## Pt2RhCoAl4 [Cmmm, No. 65]
HSE06 results
electronic density of states near the Fermi level (within about 0.2 eV): 0.200 states/eV per atom